r²SCAN predicts that orthorhombic MoReS<sub>2</sub>Te<sub>2</sub> (Imm2) (+1.2% biaxial strain in the (001) plane) has an average volume per atom of 22.4 A^3/atom.
PBEsol gives tetragonal KO<sub>6</sub>ScTi<sub>2</sub> (P4/mmm) (remark: without LO-TO splitting) an ω<sub>max</sub>(Γ) of 833 cm^-1.
LDA gives triclinic ordered ZrBr<sub>1.5</sub>Cl<sub>2.5</sub> (P1) (+1% biaxial strain in the (001) plane) a calculated bandgap of 2.96 eV.
PBEsol predicts that a 2D sheet of Se<sub>4</sub>SnTi (-1.5% biaxial strain in its plane) has a density of electronic states g(E) within roughly 0.2 eV on either side of the Fermi level of 0.199 states/eV per atom, a ΔE vs. the undeformed cell of 4.549 meV atom⁻¹ and a mean in-plane 2D stress (positive = tensile) of -1.246 N/m.
optB88-vdW gives LaRu2Cd2B (P4/mmm) (+1.5% biaxial strain in the (001) plane) an average volume per atom of 19.2 A^3/atom.
LAK gives rhombohedral C<sub>2</sub>TlV (R3m) (remark: doubtful: it includes the strain energy of another functional's geometry) a formation energy per atom of 0.97 eV per atom.
rigid-ion Morse (force field) gives orthorhombic GeO<sub>6</sub>Si<sub>2</sub> (C222) (-1.5% uniaxial strain along [001]) a ΔE vs. the undeformed cell of 0.898 meV atom⁻¹ and a tension-positive uniaxial stress of -1.254 GPa.
PBEsol predicts that Mn2P (P-62m) (spins ferromagnetic) has a formation energy per atom of -0.59 eV per atom.